Calculated properties

Compound  System  Method  Remark  ¹⁷O quadrupole coupling constant (C_Q) [MHz]
amorphous oxide of Ga and Zn in the atomic ratio 1:5  O atom (bonded to 4 Zn; 3.51 Å from the defect) at an O vacancy (charge +2; the missing O was bonded to 4 Zn; nearest metals Zn at 2.1 Å, Zn at 2.4 Å, Zn at 2.5 Å, Zn at 2.5 Å and Zn at 3.0 Å)  HSE06 on r²SCAN geometries  such values missed their lab check; a learned potential made the glass  -1.28
non-crystalline In–Ga–Zn oxide with [In]:[Ga]:[Zn] = 1:1:2  O atom (bonded to 1 In, 2 Ga and 1 Zn; to 1 In and 2 Ga without the defect; 3.40 Å from the defect) at an O vacancy holding one H (charge -1; as H on metal; the missing O was bonded to 1 In, 1 Ga and 2 Zn; nearest metals In at 1.7 Å, Zn at 2.1 Å, Zn at 2.2 Å, Ga at 2.6 Å and Ga at 3.5 Å)  LAK on r²SCAN geometries  such values missed their lab check; a learned potential made the glass; metals trap two of the electrons, and in HSE06 such forms are almost never as stable as charge +1  2.79
amorphous oxide of In and Zn in the atomic ratio 1:5  O atom (bonded to 1 In and 3 Zn; 3.49 Å from the defect) at interstitial H (charge -1; as H on metal; nearest metals Zn at 1.7 Å, Zn at 1.7 Å, Zn at 2.9 Å, Zn at 3.1 Å and Zn at 3.2 Å)  HSE06 on r²SCAN geometries  such values missed their lab check; a learned potential made the glass; usually not the lowest form at this charge  -2.57
non-crystalline In–Ga–Zn oxide with [In]:[Ga]:[Zn] = 1:4:1  O atom (bonded to 3 Ga; 2.96 Å from the defect) at interstitial H (charge +1; as a hydroxyl; nearest metals Ga at 2.3 Å, In at 2.5 Å, In at 2.5 Å, Ga at 2.6 Å and Ga at 2.8 Å)  LAK on r²SCAN geometries  such values missed their lab check; a learned potential made the glass  5.47
non-crystalline In–Ga–Zn oxide with [In]:[Ga]:[Zn] = 1:2:1  O atom (bonded to 1 In and 2 Ga at 1.85 to 2.18 Å), pristine, quenched model 6  LAK on r²SCAN geometries  such values missed their lab check; a learned potential made the glass  5.12
non-crystalline In–Ga–Zn oxide with [In]:[Ga]:[Zn] = 3:2:1  O atom (bonded to 3 In and 1 Zn at 2.09 to 2.32 Å), pristine, quenched model 4  r²SCAN with semicore states  such values missed their lab check; a learned potential made the glass; the sign means little, as η is near 1  3.08
non-crystalline In–Ga–Zn oxide with [In]:[Ga]:[Zn] = 4:1:1  O atom (bonded to 2 In, 1 Ga and 1 Zn at 1.89 to 2.36 Å), pristine, quenched model 6  r²SCAN with semicore states  such values missed their lab check; a learned potential made the glass  2.47
amorphous In-Ga oxide (In:Ga = 1:5)  O atom (bonded to 1 In and 2 Ga; 3.17 Å from the defect) at an O vacancy (charge +2; the missing O was bonded to 3 Ga; nearest metals Ga at 2.2 Å, Ga at 2.6 Å, Ga at 2.9 Å, Ga at 3.1 Å and Ga at 3.1 Å)  HSE06 on r²SCAN geometries  such values missed their lab check; a learned potential made the glass  6.37